Simulation summary

formula, space group, functional, remark, result
FeS2O6F2, C2, r²SCAN+U, -, atomic volume 13.4 Å3/atom
monoclinic KFeSi2O6, "C2, monoclinic", r²SCAN+U, -, magnetic moment 0.00 μ_B/atom
monoclinic KAgCrF6, "P2/m, monoclinic", r²SCAN+U, -, E_form -2.48 eV/atom
orthorhombic tungsten dioxide, "Pbcn, orthorhombic", DFT-r2SCAN, -, magnetic moment 0.00 μ_B/atom
orthorhombic ZnMnO2, "Pna2_1, orthorhombic", DFT-r2SCAN, -, maximum on-site magnetic moment 3.93 μ_B; saturation magnetisation μ_0M_s 0.00 T; FM stabilisation energy against the most favourable competing order -121 meV per magnetic atom
tetragonal RbBrF2, "I4/mcm, tetragonal", r²SCAN+rVV10, -, E_form -1.83 eV/atom
orthorhombic TbNiH3, "Cmcm, orthorhombic", DFT-PBE, 4f moments left out, magnetic moment 0.08 μ_B/atom
Co2ZrIn, Fm-3m, DFT-PBE, -, compression modulus 149 GPa